Calculated properties

Task: estimate the PBEsol + Boltzmann transport result for bcc W(110) roughened by a half-monolayer strip of its own atoms between two straight steps (steps about 12.9 Å apart, 71 Å² surface cell) (remark: the same calculation in r2SCAN missed its lab check).
Answer: diffuse scattering fraction 1 - p (0 for specular scattering) 0.525, dρ/d(1/t) per surface in the thick-film limit, averaged over transport directions 7.04 μΩ cm nm, size-effect resistivity increase × thickness for one surface (thick film, J ∥ [1-1-1], J ∥ steps) 4.91 μΩ cm nm and surface-induced resistivity increment times thickness, Δρ<sub>s</sub>·d, per surface (thick film, transport along [1-12], perpendicular to the steps) 9.19 μΩ cm nm

Task: estimate the B2GP-PLYP-D3(BJ)//ωB97X-D3(BJ) result for the reaction SiCl<sub>2</sub>Br(g) + e⁻ → SiClBr⁻(g) + Cl(g) (remark: not checked against measurements).
Answer: thermochemical onset at 0 K 1.55 eV

Q: What does r²SCAN give for zirconium diboride (P6/mmm) (AlB2-type structure, in shear on (0001) along [1-100], other stresses relaxed)?
A: The true stress in shear at 21% strain is 39.9 GPa.

Q: What does ωB97M-V/C-PCM//B3LYP-D4 give for the reaction SiF<sub>3</sub>-OSi(OH)<sub>3</sub> + HF + CH3COOH (aq, Si-O cleavage, SiO<sub>2</sub> cluster model) (3 further explicit waters, etchant at 1 mol/L, its parts already together, associative path) (remark: this method missed its lab check)?
A: The activation free energy at 25 °C (largest rise from the reactants or any earlier minimum) is 33.6 kJ mol⁻¹ and the log₁₀(k<sub>TST</sub>/s⁻¹) per bond (25 °C, [preassociated etchant] = 1 M) is 6.9.

Q: What does r2SCAN-D4//ωB97X-D3(BJ) give for the gas-phase dissociative electron attachment e⁻ + InH2Me → InHMe + H⁻ (remark: not checked against measurements)?
A: The thermochemical onset at 0 K is 2.23 eV.

Q: What does PBE0-D3(BJ)//ωB97X-D3(BJ) give for an intermediate of the gas-phase ligand exchange Ru(C2H5)Cp(CO)2 + AlCl3 → Ru(C2H5)Cl(CO)2 + AlCpCl2 (singlet, with both the old and the new bonds) (remark: not checked against measurements)?
A: The relative enthalpy at 298 K (vs. separated reactants) is -26.4 kJ mol⁻¹.

Q: What does rev-vdW-DF2 give for a stack of MoSe2, MoSe2 and WSe2 (bottom to top) in AbA BcB CaC stacking (sites lettered from the bottom, anions in capitals, strained to a common lattice) (remark: not checked against measurements)?
A: The cell parameter a is 3.296 Å, the binding energy per interface between layers is 22.53 meV Å⁻², the electrostatic potential difference (vacuum above minus vacuum below) is -67.8 mV and the out-of-plane 2D polarization (positive upward) is -0.600 pC/m.

Q: What does binary-encounter-Bethe (BEB) theory on Hartree-Fock orbitals with an ωB97M-V threshold give for gaseous CF2CFCF2 (name: pentafluoroallyl radical)?
A: The peak total electron-impact ionisation cross-section is 8.97 Å².